DFT results

Calculations on Sr3CaPt4Ga2 in C2, #5 with DFT-PBEsol yield a heat of formation of -0.84 eV/atom. Calculations on BaSrSi in F-43m with DFT-r2SCAN (remark: doubtful) yield a directionally averaged hole effective mass (harmonic mean) of 0.669 m₀. With DFT-PBEsol, we obtain for MoNi5 in Cmmm, #65 a mean atomic volume of 11.1 Å³/atom. Calculations on WNb2 in P-1, #2 with DFT-PBEsol yield a lowest zone-center optical phonon frequency (negative if imaginary) of 115.1 cm^-1.